Calculated properties

ωB97M-V/SMD//B3LYP-D4 with no outer waters predicts that aqueous [CrCl2(OH)2(H2O)2]⁻ (octahedral, quartet) has an E_HOMO of -9.202 eV, an orbital energy of the possibly diffuse LUMO of 0.596 eV, a solvation energy from a continuum solvent model of -342.6 kJ/mol and a dipole moment μ about the centre of mass of 11.48 D.